First-principles data

Ca/W-codoped HfO₂ in the antipolar Pbca phase, 3.12 cation% Ca and 3.12 cation% W, stress-free, Hf₃₀CaWO₆₄ SQS supercell, one configuration | r2SCAN+rVV10 | effective coordination number of Ca: 6.8 | mean bond length of Ca: 2.296 Å | effective coordination number of Hf: 6.8 | mean bond length of Hf: 2.132 Å | effective coordination number of W: 6.6 | mean bond length of W: 1.982 Å